DFT results

formula; functional; theoretical band gap [eV]
L21 ZnNi2Ge; DFT-PBEsol; 0.00